formula  case  functional  remark  result
bare Ru(0001) slab  bis(cyclopentadienyl)dimethylhafnium adsorbed on a full inhibitor layer of 3-hexyne (bound by hexyne → C6H9* + ½ H2; 3.2 per nm²), A = 1.57 nm² per cell  transition-state theory on optB88-vdW//r2SCAN+rVV10  not checked against measurements; with estimated vibrations  Arrhenius activation energy of molecular desorption at 250 °C 0.70 eV; log10 of the rate coefficient for molecular desorption in s⁻¹ at 150 °C 9.4; log10 of the rate coefficient for molecular desorption in s⁻¹ at 250 °C 11.0; log10 of the rate coefficient for molecular desorption in s⁻¹ at 350 °C 12.1
methylated amorphous SiO2 (a model of SiOCH), with 2.8 Si-CH3 and 1.4 OH per nm²  tris(dimethylamino)silane adsorbed on a full inhibitor layer of (dimethylamino)trimethylsilane (bound by SiMe3(NMe2) + H* → SiC3H9* + C2H7N; 0.7 per nm²), 1.45 nm² cell  transition-state theory on ωB97M-V//r2SCAN+rVV10  not checked against measurements; one patch of a glass that a learned potential made; the slab may have a lower form; with estimated vibrations  Arrhenius activation energy of molecular desorption at 250 °C 0.73 eV; log10 of the rate coefficient for molecular desorption in s⁻¹ at 150 °C 9.7; log10 of the rate coefficient for molecular desorption in s⁻¹ at 250 °C 11.3; log10 of the rate coefficient for molecular desorption in s⁻¹ at 350 °C 12.5
TiN (100), bare  Mo(CO)6 adsorbed on a full inhibitor layer of butanal (bound by butanal → C4H7O* + ½ H2; 5.6 per nm²), A = 1.78 nm² per cell  transition-state theory on optB88-vdW//r2SCAN+rVV10  not checked against measurements; with estimated vibrations  Arrhenius activation energy of molecular desorption at 250 °C 0.63 eV; log10 of the rate coefficient for molecular desorption in s⁻¹ at 150 °C 8.9; log10 of the rate coefficient for molecular desorption in s⁻¹ at 250 °C 10.4; log10 of the rate coefficient for molecular desorption in s⁻¹ at 350 °C 11.3
β-Si₃N₄(0001) surface terminated with 6.0 Si-H and 6.0 NH groups per nm²  bis(ethylcyclopentadienyl)ruthenium adsorbed, A = 1.50 nm² per cell  transition-state theory on optB88-vdW//r2SCAN+rVV10  not checked against measurements  Arrhenius activation energy of molecular desorption at 250 °C 0.82 eV; log10 of the rate coefficient for molecular desorption in s⁻¹ at 150 °C 7.5; log10 of the rate coefficient for molecular desorption in s⁻¹ at 250 °C 9.4; log10 of the rate coefficient for molecular desorption in s⁻¹ at 350 °C 10.7; log10 of the rate coefficient for molecular desorption in s⁻¹ at 450 °C 11.6